Computed values

| Crystal | Space group | Case | Theory | Remark | Surface energy γ [J m-2] |
|---|---|---|---|---|---|
| ScHf5 | P-62m | (10-10) surface, 14.3 Å film | r2SCAN | doubtful: it includes the strain energy of another functional's geometry | 2.10 |
| cerium monosulfide | Fm-3m, no. 225 | (110) surface, 7.9 Å film | revPBE | doubtful: it includes the strain energy of another functional's geometry | 1.07 |
| LaIn3 | Pm-3m | (111) surface, 8.1 Å film | PBE | doubtful: it includes the strain energy of another functional's geometry | 0.74 |
| iron diantimonide | Pnnm, no. 58 | (010) surface, 16.1 Å film | PBE | doubtful: it includes the strain energy of another functional's geometry | 1.04 |